CuTe (copper monotelluride) in #164 | r2SCAN+rVV10 | imaginary part of the interband dielectric function at 0.5 eV: 18 | imaginary part of the interband dielectric function at 0.75 eV: 26 | imaginary part of the interband dielectric function at 1 eV: 18 | imaginary part of the interband dielectric function at 1.25 eV: 15 | imaginary part of the interband dielectric function at 1.5 eV: 11 | imaginary part of the interband dielectric function at 2 eV: 3.9